[WC] orthorhombic ordered HgS0.5Te0.5 (Pmc2_1, orthorhombic): volume per atom = 29.9 Å³ per atom
[MACE-MPA-0 (machine-learned potential)] trigonal Sn1 Te3 Zn2 (P-3m1, trigonal): volume per atom = 26.6 Å³ per atom